| compound | symmetry | theory | net magnetic moment μ [μB/atom] |
|---|---|---|---|
| monoclinic KAgMgSnO4 | P2_1/m | r2SCAN | 0.00 |
| tetragonal Co2Rh | I4/mmm | r2SCAN | 1.69 |
| CuAlMo2O8 | P-1 | r2SCAN | 0.00 |
| cubic Li2PtSn | F-43m | r²SCAN+rVV10 | 0.00 |
| orthorhombic Zn2BeTe3 | Imm2 | r²SCAN+rVV10 | 0.00 |
| tetragonal TiTaCN | P4/mmm | r2SCAN | 0.00 |
| cubic Gd7Rh17 | P-43m | r2SCAN | 1.98 |
| orthorhombic Ca25NiS24 | Immm | r2SCAN | 0.00 |
| cubic Mo3Ni20B6 | Fm-3m | PBEsol | 0.00 |
| tetragonal Zn2AlVN4 | I-4 | r2SCAN | 0.00 |
| rhombohedral Ga5Se7 | R-3 | r²SCAN+rVV10 | 0.00 |
| Mg2HgAs2 | Ibca | r²SCANh | 0.00 |